{"compound": "ordered Mg0.4Cd0.6S", "space_group": "#166", "system": "(10-10)-plane biaxial strain: +2%", "method": "PBEsol", "lowest zone-centre optic mode frequency (negative when imaginary) [cm⁻¹]": 46.03}
{"compound": "BiPtBaO6", "space_group": "#149", "system": "-0.5% [11-20] uniaxial strain", "method": "r2SCAN", "lowest zone-centre optic mode frequency (negative when imaginary) [cm⁻¹]": 88.32}